Computed values

## HfTiNi₂Si₈ (P1, No. 1)
r2SCAN results
cell parameter a: 3.602 angstrom
b-axis lattice constant: 7.043 angstrom
c-axis length: 7.285 angstrom

## WSSe (Pnma, No. 62)
r2SCAN+D3(BJ) results
cell parameter a: 12.89 angstrom
b-axis lattice constant: 3.231 angstrom
c-axis length: 5.585 angstrom
crystal density: 8.422 g/cm³
mean nearest-neighbour distance: 2.443 angstrom
average spacing between neighboring layers: 6.444 angstrom

## wurtzite boron monophosphide
r2SCAN results
cell parameter a: 3.188 angstrom
c-axis length: 5.290 angstrom

## Y₂HfO₅ (C2/c, No. 15), In_Hf defect, 1 in every 4 substituted
r2SCAN results
cell parameter a: 11.83 angstrom
b-axis lattice constant: 5.508 angstrom
c-axis length: 7.649 angstrom
average distance from the dopant site to its 6 nearest neighbors: 2.177 angstrom
ΔV_atom/V_atom: 0.735 %

## wurtzite magnesium telluride (P6₃mc, No. 186)
r2SCAN results
cell parameter a: 4.573 angstrom
c-axis length: 7.448 angstrom
measured: a = 4.53, c = 7.34 Å (wurtzite)

## Y2PdGa (P21/m)
r2SCAN results
cell parameter a: 5.923 angstrom
b-axis lattice constant: 4.507 angstrom
c-axis length: 7.443 angstrom

## Hf₈Si (I4/mmm, No. 139), Zr_Hf defect (next to 10 Hf and 2 Si), 1 in every 24 substituted
r2SCAN results
cell parameter a: 9.395 angstrom
c-axis length: 4.268 angstrom
average distance from the dopant site to its 12 nearest neighbors: 3.097 angstrom
ΔV_atom/V_atom: 0.148 %

## FePt₃Ni₂ (Cmmm, No. 65)
r2SCAN results
cell parameter a: 3.853 angstrom
b-axis lattice constant: 11.58 angstrom
c-axis length: 7.205 angstrom

## AlB2-type niobium diboride, Er_Nb defect, 1 in every 8 substituted
PBEsol results
cell parameter a: 3.106 angstrom
c-axis length: 3.324 angstrom
average distance from the dopant site to its 12 nearest neighbors: 2.461 angstrom
ΔV_atom/V_atom: 1.725 %

## W₃ReSSe₇ (Pm, No. 6), N_Se defect (site 5 of 7), 14.3% N doping
r2SCAN+rVV10 results
cell parameter a: 5.572 angstrom
b-axis lattice constant: 3.219 angstrom
c-axis length: 12.88 angstrom
average distance from the dopant site to its 3 nearest neighbors: 2.030 angstrom
ΔV_atom/V_atom: -5.477 %

## HfTi2Mn8Zn (P3m1), W substituting for Mn (next to 3 Hf, 6 Mn and 3 Ti), 4.17% W
r2SCAN results
cell parameter a: 4.752 angstrom
c-axis length: 7.810 angstrom
average distance from the dopant site to its 12 nearest neighbors: 2.675 angstrom
ΔV_atom/V_atom: 1.666 %

## FrVTe2 (C2/c)
r2SCAN results
cell parameter a: 8.362 angstrom
b-axis lattice constant: 13.92 angstrom
c-axis length: 6.425 angstrom
crystal density: 5.108 g/cm³
mean nearest-neighbour distance: 2.966 angstrom
interaxial angle β in the conventional cell: 113.0 deg

## tetragonal barium tungsten oxide, Se_O defect, 3.12% Se doping
HSE06 results
cell parameter a: 5.698 angstrom
c-axis length: 12.97 angstrom
mean nearest-neighbor distance dNN of the dopant site: 2.307 angstrom
ΔV_atom/V_atom: 3.341 %

## Mg₂HgS₃ (Fdd2, No. 43)
r2SCAN results
cell parameter a: 8.117 angstrom
b-axis lattice constant: 24.35 angstrom
c-axis length: 11.51 angstrom

## Hf₂TaS₄Te₂ (P3m1, No. 156), Se_Te defect (next to 3 Ta), 1 in every 8 substituted
r2SCAN+D3(BJ) results
cell parameter a: 3.633 angstrom
c-axis length: 18.66 angstrom
average distance from the dopant site to its 3 nearest neighbors: 2.608 angstrom
ΔV_atom/V_atom: -0.690 %

## Ni₂Sn (P6₃/mmc, No. 194), Fe_Ni defect (11-fold site), 1 in every 24 substituted
r2SCAN results
cell parameter a: 4.256 angstrom
c-axis length: 5.226 angstrom
average distance from the dopant site to its 11 nearest neighbors: 2.679 angstrom
ΔV_atom/V_atom: 0.522 %